Simulation summary

low-density amorphous InGaZnO4 (5.24 g/cm³), H atom (of a hydroxyl; nearest O at 1.006 and 1.62 Å; its O has In at 2.12 Å (which has 4 O), In at 2.41 Å (6 O), In at 2.58 Å (5 O)) at an O vacancy holding two H (charge +2; as one H on metal and a hydroxyl; the missing O was bonded to 2 Ga and 1 Zn; nearest metals Ga at 1.9 Å, Ga at 1.9 Å, Zn at 2.6 Å, In at 3.6 Å and Ga at 3.8 Å) / HSE06 on r²SCAN geometries (remark: such values missed their lab check, which had only other elements; a learned potential made the glass) / quadrupolar coupling C_Q(²H): 0.181 MHz / quadrupolar asymmetry: 0.02